Calculated properties

At the GGA-PBEsol level, Zn2AuCuY4 (Pmm2, orthorhombic) shows a density of states within about 0.2 eV of the Fermi level of 0.759 states/eV per atom.
According to MS1, AlCr4Mo (F-43m, cubic) (+0.75% uniaxial strain along [110]) has a calculated band gap of 0.0 eV.
At the LC-ωPBE level, C6H12N2O4 (P-1, triclinic) shows a calculated smallest direct gap of 10.59 eV.
According to r²SCAN, Sn2ZnCa4 (R-3m, rhombohedral) has a lattice constant a of 5.340 Å, a lattice constant c of 26.11 Å, a density of 3.579 g/cm³ and a mean distance to the nearest neighbour of 3.245 Å.
At the HSE level, Ag6Ni (I4/mmm, tetragonal) (remark: doubtful: the cells may differ in a second way, such as a distortion that only some of them made, so their differences needn't come from the stated change) shows an energy of formation of 0.1 eV/atom.
According to r²SCAN, CsGeTaS5 (P-1) (+3.6% biaxial strain in the (001) plane, other dimensions held) has an energy relative to the unstrained cell of 9.757 meV/atom and a mean in-plane stress, positive in tension of 1.537 GPa.
According to r²SCAN+rVV10, SnMnSb2O8 (Cmmm, orthorhombic) (remark: not the ground state) has an energy of formation of -1.8 eV/atom.
According to mBJ, AlGa2B2N5 (Imm2, orthorhombic) has a calculated band gap of 4.2 eV.
At the r²SCAN level, Fe5Co2Ni (R3m) (+3.6% biaxial strain in the (0001) plane, other dimensions held) shows a mean distance to the nearest neighbour of 2.438 Å, a shortest distance from Ni to its first shell of neighbours of 2.462 Å and a longest distance from Ni to its first shell of neighbours of 2.542 Å.
At the HSE level, Al2InP2Sb (Imm2, orthorhombic) shows a volume of 25 Å³/atom.
According to PBEsol+DMFT, AgNi4Pd (F-43m, cubic) (on the lattice of PdCu4Ag) has a largest lasting moment of a d shell in the paramagnet of 0.619 μB, a largest instantaneous moment of a d shell of 1.034 μB and a mass enhancement of the quasiparticles of 4.788.
At the HSE level, BaSrLaBiO6 (Cm) shows a calculated smallest direct gap of 3.821 eV and a median energy of the optical transitions of 9.477 eV.
At the GGA-PBEsol level, SrNiO3 (P63mc) (-2.25% biaxial strain in the (11-20) plane) (remark: doubtful) shows a mean electron mass of 1.28 m_e.
At the HSE level, germanium (Ge) (P43212, tetragonal) (-1.5% biaxial strain in the (100) plane) shows a calculated smallest direct gap of 1.076 eV, a median energy of the optical transitions of 3.033 eV, an energy relative to the unstrained cell of 5.725 meV/atom and a mean in-plane stress, positive in tension of -2.609 GPa.
According to r²SCAN, PbTi5 (Cmmm, orthorhombic) has a bulk modulus of 112 GPa.
According to GGA-PBEsol, MgPb5Se3S3 (P4/mmm, tetragonal) has a volume of 26 Å³/atom.
At the SCAN level, LuAgS2 (I41md) (at 6 GPa) shows a hole mass (harmonic mean over directions) of 0.457 m_e.
At the HISS level, C4H4N8 (P21/c, monoclinic) (at 6 GPa) shows a calculated smallest direct gap of 3.504 eV.
At the PET-OMat-S (machine-learned potential) level, InCo3AuNi (P-6m2, hexagonal) (remark: without LO-TO splitting) shows a top optical phonon of 255 cm-1.
According to PET-OMat-S (machine-learned potential), RhIrMoAl (Pmmm, orthorhombic) has a volume of 15 Å³/atom.
At the HSEsol level, As3InS6 (Cmc21, orthorhombic) shows a calculated smallest direct gap of 1.732 eV.
At the HISS level, Al2CrTa3C2 (P3m1, trigonal) (+2% biaxial strain in the (0001) plane) shows a calculated band gap of 0.0 eV.
According to r²SCAN, AlGa3BP5 (R3m, rhombohedral) has an elastic constant C13 of 46.06 GPa, an elastic constant C33 of 220.2 GPa, an elastic constant C44 of 55.71 GPa, a Poisson's ratio (Hill average) of 0.239, a Vickers hardness (empirical estimate) of 9.132 GPa and a longitudinal speed of sound in a polycrystal of 7.019 km/s.
According to GGA-PBEsol, Cu5Co7 (P3m1) has a density of states within about 0.4 eV of the Fermi level of 0.833 states/eV per atom, a spin polarisation near the Fermi level of -56.51 % and a largest spin moment on one atom of 1.702 μB.
According to GGA-PBEsol, Sr2Ge3Se8 (C2/m) (at 2 GPa) has a volume of 25 Å³/atom.
At the HSE level, Pb3Te4 (C2/m, monoclinic) shows an energy of formation of -0.3 eV/atom.
At the HSE level, YSiGe (P6/mmm, hexagonal) (remark: doubtful: it includes the strain energy of another functional's geometry) shows an energy of formation of -0.5 eV/atom.
According to GGA-PBEsol, Al4InRu5 (P4/mmm, tetragonal) has an elastic constant C33 of 311.6 GPa, an elastic constant C44 of 129.9 GPa, a Poisson's ratio (Hill average) of 0.287, a longitudinal speed of sound in a polycrystal of 6.331 km/s, a transverse speed of sound in a polycrystal of 3.459 km/s and an elastic Debye temperature of 479.0 K.
At the GGA-PBEsol level, PdPt2Co5 (R3m, rhombohedral) (no spin) shows a lattice constant a of 2.603 Å, a lattice constant c of 49.18 Å, a density of 13.66 g/cm³ and a mean distance to the nearest neighbour of 2.473 Å.
According to r²SCAN+rVV10, germanium selenide (GeSe) (P63/mmc, hexagonal) has a density of states within about 0.2 eV of the Fermi level of 0.153 states/eV per atom, a mean Fermi velocity of 6.173 10⁵ m/s and an energy relative to the Pmma structure of 103.5 meV/atom.
At the rev-vdW-DF2 level, Ga4Se3S (Cm, monoclinic) (+1.5% shear strain between [010] and [100]) shows a hole mass (harmonic mean over directions) of 0.246 m_e, an energy relative to the unstrained cell of 0.192 meV/atom and a shear stress of 0.171 GPa.
According to r²SCAN, HgZnCd4Se6 (P1, triclinic) has a hole mass (harmonic mean over directions) of 0.197 m_e.